Simulation summary

RPA@r2SCAN gives Hf1 Mo1 N4 Zr2 (space group I4/mmm) a formation energy of -1.42 eV/atom.

PBEsol gives Pb5 S5 Se2 Sn2 (space group R3m) a lowest optical phonon at the zone centre (negative if imaginary) of 26.99 cm⁻¹.

PBEsol predicts that CaIn2Sn2 (space group P-3m1) has a formation energy of -0.27 eV/atom.

r2SCAN predicts that Mg2 P2 Sr1 (space group P$\bar{3}$m1) (uniaxial strain ε = +1.6% along [0001]) (remark: without LO-TO splitting) has a highest zone-center phonon of 314 cm-1.

r2SCAN predicts that Ba1 Ca1 Se4 Ti1 (space group P4/nbm) (remark: without LO-TO splitting) has a highest zone-center phonon of 363 cm-1.

HISS+SOC gives Ir1 W1 (space group Cmmm) (lattice parameters set to VIr values) a density of states within about 0.2 eV of the Fermi level of 0.474 states/eV per atom and a mean Fermi velocity of 4.831 10⁵ m/s.

PBEsol predicts that Ga1 In1 N4 Sc2 (space group P3m1) (uniaxial strain ε = +0.8% along [0001]) has an energy relative to the unstrained cell of 0.202 meV/atom and a uniaxial stress, positive in tension of 0.727 GPa.

rVV10 predicts that Al2 Br1 I1 S2 (space group Pmm2) (remark: doubtful) has a hole mass (harmonic mean over directions) of 0.500 m_e.